Calculated properties

| Formula | Theory | Interface energy [J/m²] |
|---|---|---|
| interface between HfOs and 4H-SiC(000$\bar{1}$) | DFT-r2SCAN | 2.33 |
| interface between NbIr$_3$ and Ge(100) | DFT-r2SCAN | 1.05 |
| interface between Ag$_3$In and 3C-SiC(100) | DFT-r2SCAN | 1.51 |
| interface between VSb$_2$ and Si(111) | DFT-r2SCAN | 0.93 |
| interface between Ga and AlGaAs$_2$(001) | DFT-r2SCAN | 0.80 |
| Pt3Zn on ZnO(000-1) | DFT-r2SCAN | 1.43 |
| TaB on SiGe(001) | DFT-r2SCAN | 1.90 |
| Nb3Rh on InAlP2(110) | DFT-r2SCAN | 0.36 |